Calculations on C2TaW (P-6m2, hexagonal) with G₀W₀@r2SCAN yield a lifetime of electrons at 2 eV by G0W0 of 9.2 fs, an inelastic mean free path of electrons at 2 eV by G0W0 of 5.3 nm, an inelastic mean free path of electrons at 5 eV by G0W0 of 1.5 nm, a lifetime of holes at 2 eV by G0W0 of 6.9 fs and an inelastic mean free path of holes at 2 eV by G0W0 of 2.4 nm.

Calculations on the Co4MnY(21-30) surface (P6_3mc, hexagonal) with r2SCAN yield a work function of 3.40 eV.

With HSE06, of the electrons alone, at long wavelengths, we obtain for Nb3O6Sc (R32, rhombohedral) a birefringence of 1.157 and a refractive index of 2.936.

With r2SCAN+rVV10, we obtain for the Al3AsSe3(02-21) surface (R3m, rhombohedral) a surface energy of 0.74 J/m².

Calculations on As2Be8GeSe7Si2 (Pmm2, orthorhombic) with r2SCAN yield a volume of 18.0 Å³ per atom.

With HSE06, we obtain for CaLiN (Pnma, orthorhombic) a computed least direct gap of 2.42 eV.

With r2SCAN, we obtain for K3Ba2P (R-3m) (remark: the magnetic order is undecided) a largest atomic moment of 0.03 μB, a magnetisation of 0.01 T and a size of the spin polarisation at Fermi level of 16 %.

With r2SCAN, we obtain for AlCu2In3 (P4/nmm, tetragonal) a spin polarisation of the current, negative for the minority spin of 0.00 %, a lowest plasma frequency of any direction of 6.83 eV, a highest plasma frequency of any direction of 7.60 eV, a resistivity times mean free path of 10.7 10⁻¹⁶ Ω m², a resistivity times mean free path, along the best axis of 10.0 10⁻¹⁶ Ω m² and a resistivity times mean free path, along the worst axis of 12.3 10⁻¹⁶ Ω m².

Calculations on the Ag3CuSi2Te6(010) surface (P1, triclinic) with r2SCAN+rVV10 yield a surface energy of 0.40 J/m².

With strained cells' stresses (r2SCAN), we obtain for CuAu-ordered CuInS2 (P-4m2) a longitudinal modulus, as AMSET was given it of 110 GPa.

Calculations on O4VW (P2_1/c, monoclinic) with r2SCAN+U yield a density of 7.56 g/cm³, an energy above competing phases of 26 meV/atom and a states at Fermi level of 0.03 per eV per atom.

With PBE0, we obtain for ErO5Re (I-4, tetragonal) an electronic permittivity of 2.56, a lowest optical vibration at Γ of 36 cm⁻¹ and a highest vibration at Γ, with the longitudinal shift of 1069 cm⁻¹.

With vdW-DF3-opt2, we obtain for RuTa4Te4 (Ibam, orthorhombic) a volume of 26.4 Å³ per atom.

Calculations on Ag3Ge15O26 (Pm, monoclinic) with r2SCAN yield a net magnetic moment of 0.00 μB per atom.

Calculations on chalcopyrite ZnSnN2 (I-42d) with r2SCAN+rVV10 yield a lattice thermal conductivity along a at 300 K by the Boltzmann equation in r2SCAN of 49.24 W/(m K), a lattice thermal conductivity along b at 300 K by the Boltzmann equation in r2SCAN of 49.24 W/(m K), a lattice thermal conductivity along c at 300 K by the Boltzmann equation in r2SCAN of 54.85 W/(m K), a free path beyond which half of the heat is carried at 300 K by the Boltzmann equation in r2SCAN of 190.5 nm, a mean lattice thermal conductivity with one isotope of each element at 300 K by the Boltzmann equation in r2SCAN of 59.57 W/(m K) and a share of the heat-carrying phonons' scattering that is by four-phonon collisions at 300 K by the Boltzmann equation in r2SCAN of 5.3 %.

Calculations on CrLiO4Pd (Imma, orthorhombic) (double counting: following, bands: r2scan, kelvin: 600, wavelength: 633) with r2SCAN+DMFT at 600 K with no U on the anions yield a solar absorptance of a 200 nm film by DMFT of 65 %.